First-principles data

a free-standing (001) film of 6 cation layers cut from monoclinic (P21/c) HfO2, 2×1 cell, bare, doped with 1 Zr for Hf per 53 Å² cell, dopants in the outermost cation layer | LDA on r²SCAN+rVV10 geometries (remark: the same calculation in r2SCAN+rVV10 missed its lab check) | segregation energy from the film's middle (negative if favorable) -0.157 eV per Zr
the gas-phase ligand exchange Ir(CH2CHCH2)(CO)3 + Al(CH3)3 → Ir(CH3)(CO)3 + Al(CH2CHCH2)(CH3)2 | ωB97X-D3(BJ) | ΔS of reaction at 1 bar and 298 K 21.8 J/(mol K)
TiSi2 (Cmcm), randomly placed interstitial O atoms, 12.1 per 100 lattice sites, begun on the site that a later DFT search found | r²SCAN on PBEsol geometries | per-interstitial energy change for a start instead from the site picked by a machine-learned interatomic potential -0.05 eV
dimerized Ge(100) (2×1) with a single H chemisorbed on every dimer atom, recoil ejection of H from the surface, θ = 50° from the outward normal, φ random over open azimuths, highest atom H bound to the surface by 1 H-Ge bond, ER = 3.892 eV, 1.28 nm² cell, T = 0 K, one trajectory | r²SCAN molecular dynamics | elevation of H relative to its starting height at an elapsed time of 3.66 fs 0.53 Å | elevation of H relative to its starting height at an elapsed time of 10.35 fs 1.02 Å | elevation of H relative to its starting height at an elapsed time of 21.11 fs 1.52 Å | elevation of H relative to its starting height at an elapsed time of 33.11 fs 2.01 Å | elevation of H relative to its starting height at an elapsed time of 45.91 fs 2.50 Å
ZrO2/SiO2 on Si(001), O atom (bonded to 2 Si at 1.64 to 1.66 Å with an angle of 142°; 3.2 Å from the defect's centre; at the Si/SiO2 interface at the channel's upper face) at interstitial H (charge -1; 2.8 Å into the amorphous SiO2 from the Si/SiO2 interface at the channel's upper face) in a stack | DFT-HSE06 (remark: one small model of the interface; atoms move off their sites) | IAO atomic charge of oxygen in the electronic ground state -0.89 e
rutile stannic oxide, defect pair of interstitial H and a Ga-for-Sn substitution (H_i–Ga_Sn), charge state 0, Cs symmetry | PBEsol at r²SCAN's lattice | H–O bond length at the defect 1.004 Å | H···A distance (A = nearest acceptor faced by the defect H, here O) 2.018 Å
amorphous InGaZnO4 (cooled at 3 K/ps), O atom (of a hydroxyl; neighbours Zn at 2.10 Å (which has 4 O), In at 2.17 Å (5 O), In at 2.65 Å (6 O); H at 0.974 Å; 0.97 Å from the defect) at interstitial H (charge +1; as a hydroxyl; nearest metals Ga at 2.4 Å, Zn at 2.5 Å, In at 2.6 Å, In at 3.1 Å and Zn at 3.1 Å) | HSE06 on r²SCAN geometries (remark: such values missed their lab check; a learned potential made the glass) | C_Q (e²qQ/h) of ¹⁷O -5.60 MHz | asymmetry parameter of the nuclear quadrupole interaction 0.41
amorphous indium-zinc oxide (2:1 In:Zn), Zn atom (bonded to 5 O at 1.90 to 2.48 Å), sample 4, generated by quenching, no defect introduced | r²SCAN with semicore states (remark: such values missed their lab check; a learned potential made the glass) | C_Q(⁶⁷Zn) 47.8 MHz
amorphous indium-gallium oxide (1:2 In:Ga), Ga atom (with a share of the trapped electrons; neighbours O at 1.87, 1.96 and 2.21 Å; nearest metal In at 2.68 Å; 1.25 Å from the defect) at an O vacancy (charge 0; the missing O was bonded to 1 In and 2 Ga; nearest metals Ga at 1.2 Å, In at 2.2 Å, Ga at 2.6 Å, Ga at 2.8 Å and Ga at 3.5 Å) | HSE06 on r²SCAN geometries (remark: such values missed their lab check; a learned potential made the glass) | C_Q(⁷¹Ga) 32.3 MHz | asymmetry parameter of the nuclear quadrupole interaction 0.36
Si(110) slab with H atoms on the remaining surface sites, band of the rock of GeH3 bonded to Ge (4 modes per cell) at the reacting site after the step Ge2H6(g) → GeH3* + GeH3* (at two bonded surface atoms (bare Ge and bare Ge)), lateral cell size 1.3 nm² | rev-vdW-DF2 (remark: not checked against measurements; the product may have lower forms) | IIR per cell (E ⊥ surface) 2.1 km/mol
CH3I adsorbed on Al-terminated Ni2Al3(10-11) | detailed balance with unit sticking on rev-vdW-DF2 (remark: this method missed its lab check on binding energies) | log10 of the desorption rate constant in s⁻¹ at 200 °C 8.0 | log10 of the desorption rate constant in s⁻¹ at 300 °C 9.1 | log10 of the desorption rate constant in s⁻¹ at 400 °C 9.8
cubic yttria, defect pair of a native O interstitial and an Al-for-Y substitution (O_i–Al_Y), charge -2, C1 symmetry, local vibrational mode: the highest of 5, shared by the defect's O and Al | DFT-r2SCAN | fractional contribution of the defect's oxygen atom to the kinetic energy of the mode 0.68 | fractional contribution of the defect's aluminum atom to the kinetic energy of the mode 0.18 | modal KE fraction (O neighbour, 1.80 Å from defect Al) 0.03 | modal KE fraction (O neighbour, 1.79 Å from defect Al) 0.03 | modal KE fraction (O neighbour, 1.83 Å from defect Al) 0.03 | angular deviation from ⟨111⟩ of the motion of the oxygen atom in the defect 9 °
amorphous indium-gallium oxide (1:5 In:Ga), O atom (bonded to 3 Ga; 2.39 Å from the defect) at interstitial H (charge -1; as H on metal; nearest metals Ga at 1.6 Å, Ga at 1.9 Å, Ga at 2.6 Å, Ga at 2.9 Å and Ga at 3.0 Å) | HSE06 on r²SCAN geometries (remark: such values missed their lab check; a learned potential made the glass; usually not the lowest form at this charge) | C_Q (e²qQ/h) of ¹⁷O 4.93 MHz
F⁻-induced scission of the In–O bond of In(OH)2(H2O)-OSi(OH)3 (a model cluster for In silicate) in water, 3 additional explicit waters, etchant concentration 1 mol/L, via initial coordination of the entering group to the metal | r²SCAN-D4/SMD//B3LYP-D4 (remark: this method missed its lab check; the metal has fewer neighbors than in many solids, so may react far more easily than its film; the metal may hold too few waters; ωB97M-V's barriers on metals are below measured ones; forms with a further bridge, which can be much lower, were left out) | activation free energy at 25 °C (largest rise from the reactants or any earlier minimum) 23.0 kJ/mol | per-bond log10 TST rate (rate in s⁻¹) for 1 M etchant at T = 25 °C 8.8
(10-10)-oriented AlN whose outermost Al atoms each carry one NH2 and whose outermost N atoms each carry one H, Sn atom (in C6H18N3Sn; bonded to 3 N, and to 2 N of the surface) of the adsorbed product of the step N-H* + Sn(NMe2)4 → N-Sn(NMe2)3* + HNMe2, θ = 1.08 nm⁻² | PBEsol ΔSCF on r²SCAN+rVV10 geometries (remark: not checked against measurements; the product may have lower forms) | core-level shift ΔEB of Sn 3d5/2 referenced to Sn bonded to 4 N in isolated TDMASn molecules -1.75 eV
Hf-site Zn near the a-HfO2/a-InGa3Zn2O8 interface, 6-coordinated site (all O) in amorphous HfO2, 1.3 Å away from interface 2 | TASK (remark: one site in one model; shallow levels aren't counted) | thermodynamically stable charge state with EF at the valence band maximum of amorphous InGa3Zn2O8 2 e | q(EF = E_CBM), a-InGa3Zn2O8 -2 e
vapor-phase reaction MeCpPtMe3 + SiCl4 ⟶ MeCpPtMe2Cl + SiCl3CH3 | ωB97X-D3(BJ) | Δ‡S at 298 K and 1 bar (singlet PES, referenced to separated reactants) -186.9 J/(mol K) | zero-point energy of the singlet transition state relative to the separated reactants 3.3 kJ/mol
(101) surface of α-cristobalite SiO2 with 4.9 F/nm², etch step (*O)2SiF2 + Cl(g) → (*O)SiClF2 + *O• (Cl• breaking the Si-O back bond, from the Si side; once the site has reacted with 1 HF), lateral cell area of 1.63 nm² | rev-vdW-DF2//r²SCAN+rVV10 (remark: not checked against measurements; without the halogen atom's spin-orbit coupling) | energy of adsorption before the reaction step (negative if bound) -0.22 eV | E(product) − E(separated reactants) 0.86 eV
bare, unpassivated (10-10) GaN, F atom (bonded to C; one of 6 alike) of intact adsorbed hexafluoroacetylacetone (enol), θ = 1.01 nm⁻² | r²SCAN+rVV10 (remark: at best metastable, as a reacted form is lower) | bond distance R(F–C) 1.34 Å | height above the topmost non-hydrogen atom of the adsorbate-free surface 3.4 Å
gas-phase insertion MoCp2Cl2 + SiH2 → Mo(SiH2Cl)Cp2Cl | PBE0-D3(BJ)//ωB97X-D3(BJ) (remark: the same calculation in ωB97M-V missed its lab check on activation energies; spin-contaminated) | ΔH‡(298 K) relative to separated reactants on the singlet surface -56.1 kJ/mol
gas-phase dissociation Hf(SiH3)(NMe2)3 → Hf(SiH3)(NMe2)2 + NMe2 | PBE0-D3(BJ)//ωB97X-D3(BJ) (remark: not checked against measurements) | bond cleavage energy at 0 K 4.23 eV
wurtzite GaN alloyed with Ca and Nb at 25% and 12.5% of the cation sites, respectively, zero stress, one Ga30Ca12Nb6N48 SQS supercell, coherent switching path through the planar layered-hexagonal structure | HSE06 on r²SCAN+rVV10 geometries | theoretical bandgap energy (at the transition state) 2.03 eV
second transition state in the aqueous oxidation of the Si-C bond of Si(OH)F2-CH2SiH3 (a cluster model of SiC or SiCO) by HO2⁻, 3 further explicit waters, etchant at 1 mol/L, multistep oxidation; at this point: C-O forms, Si-C breaks and O-O breaks | ωB97M-V/SMD//B3LYP-D4 (remark: probably too high, as this functional overestimates saddles with a long O-O bond) | Si(central)–C(leaving) Wiberg index 0.40 | IAO charge on the central Si atom 1.93 e | q_IAO(leaving C) -0.96 e
RuCl4* + H* → RuCl3* + HCl* on Ru(0001) (11.8 H/nm² precoverage), simulation cell of 1.02 nm² in the surface plane | harmonic transition-state theory on optB88-vdW//rev-vdW-DF2 (remark: the same calculation in rev-vdW-DF2 missed its lab check on clean surfaces' barriers; the barrier may be too high, as the path starts above the reactants' lowest state; the barrier may be too low, as DFT didn't follow the whole path; DFT didn't follow the whole path; may be too fast, as any rise to the separated fragments isn't counted) | log10 k_fwd (s⁻¹ per site, unit coverages) at 200 °C -9.7 | log10 k_fwd (s⁻¹ per site, unit coverages) at 300 °C -5.4 | log10 k_fwd (s⁻¹ per site, unit coverages) at 400 °C -2.5